ordered BeTe0.25Se0.75 [P-43m, #215] was studied in GGA-PBE, where its electron band mass equals 0.32 m_0. Within r2SCAN meta-GGA, SnHfSi2O8 [I-4m2, #119] (constrained to the HfGeSi2O8 lattice) is found to have an electron band mass of 0.46 m_0. Within PBEsol+D3, ordered Ga0.5Al0.5N [P3m1, #156] is found to have an electron band mass of 0.23 m_0. ordered Ge0.4Si0.6 [Imm2, #44] (uniaxial [001] strain of +1%) was studied in GGA-PBEsol (remark: doubtful), where its electron band mass equals 0.26 m_0. Within GGA-PBEsol, KAgO [I4/mmm] is found to have an electron band mass of 0.54 m_0. TiSi3O8 [P-4m2, #115] was studied in r2SCAN meta-GGA (remark: doubtful), where its electron band mass equals 3.68 m_0. Sc3AlN4 [P-43m] (+1.5% uniaxial strain along [110]) was studied in r2SCAN meta-GGA, where its electron band mass equals 0.48 m_0. ordered Ga0.875Al0.125As [Cm, #8] was studied in GGA-PBE, where its electron band mass equals 0.02 m_0. α-Rh2O3 was studied in GGA-PBE, where its electron band mass equals 2.54 m_0. AlSc2N3 [C2/m, #12] was studied in DFT-LDA, where its electron band mass equals 0.20 m_0. B4N3P [R-3m] was studied in PBE+D3(BJ), where its electron band mass equals 0.65 m_0. Within PBE+D3(BJ), W3MoS8 [Imm2] (+1.6% biaxial strain in the (010) plane) is found to have an electron band mass of 0.56 m_0. TiSiC2 [P3m1, #156] was studied in optB88-vdW (remark: doubtful), where its electron band mass equals 0.95 m_0. demicheleite-(Br) (BiSBr) [Pnma] (+2% biaxial strain in the (010) plane, other dimensions held) was studied in r²SCAN+D4, where its electron band mass equals 0.43 m_0. Within GGA-PBE, HfSnO4 [I41/a, #88] is found to have an electron band mass of 0.39 m_0. Within GGA-PBE, ordered Mg0.5Zn0.5WO4 [P2, #3] is found to have an electron band mass of 1.72 m_0. Within PW91, Cu2BaO2 [I41/amd, #141] is found to have an electron band mass of 0.36 m_0. Mo2ReNbSe8 [Imm2, #44] was studied in r2SCAN meta-GGA, where its electron band mass equals 0.66 m_0. Within GGA-PBEsol, ordered PbHf0.5Ti0.5O3 [I4mm, #107] (biaxial ε_∥ = -1%, (100) plane) (remark: doubtful) is found to have an electron band mass of 0.83 m_0. AlBN2 [P3m1, #156] was studied in rSCAN, where its electron band mass equals 0.93 m_0. cubic BAs (strained +1.12% in shear between [110] and [001]) was studied in r2SCAN meta-GGA (remark: doubtful), where its electron band mass equals 0.29 m_0. cubic CsTlCl3 [Fm-3m] (+1.5% uniaxial strain along [111]) was studied in PBEsol+D3, where its electron band mass equals 0.19 m_0. ZrTi3O8 [P2] (-1.6% uniaxial strain along [001]) was studied in GGA-PBEsol (remark: doubtful), where its electron band mass equals 3.78 m_0. ScB7N8 [Cm, #8] was studied in DFT-LDA (remark: doubtful), where its electron band mass equals 3.40 m_0.